Computed values

According to r²SCAN-D4//ωB97X-D3(BJ), the gas-phase dissociative ionization e⁻ + MoO2MeCl → Mo(O)MeCl + O⁺ + 2 e⁻ (remark: not checked against measurements) has a thermodynamic threshold (T = 0 K) of 20.39 eV.
At the PBE0-D3(BJ)//ωB97X-D3(BJ) level, the gas-phase dissociative electron attachment e⁻ + SiMe2(OiPr) → SiMe(OiPr)⁻ + CH3 (remark: not checked against measurements) shows a thermodynamic threshold (T = 0 K) of 2.10 eV.
According to ωB97M-V//ωB97X-D3(BJ), the gas-phase dissociative electron attachment e⁻ + AlH3(PMe3) → AlH2(PMe3)⁻ + H (remark: not checked against measurements) has a thermodynamic threshold (T = 0 K) of 3.07 eV.
According to CCSD(T)//ωB97X-D3(BJ), dissociative electron ionisation of isolated SiH2(AsH3) (products: SiH2, AsH3⁺, 2 e⁻) (remark: not checked against measurements) has a thermodynamic threshold (T = 0 K) of 10.43 eV.